Calculated properties

HI adsorbed on the hydroxylated monoclinic HfO$_{2}$ ($\bar{1}$11) surface (2.3 terminal OH/nm² and 2.3 bridging OH/nm²), adsorbed as the whole molecule, 0.76 per square nanometre by r2SCAN+rVV10 (remark: at best metastable, as a reacted form is lower in r2SCAN+rVV10) -> closest bonding distance of adsorbate I to surface Hf 3.34 Å, largest change in I-H bond length on adsorption 0.018 Å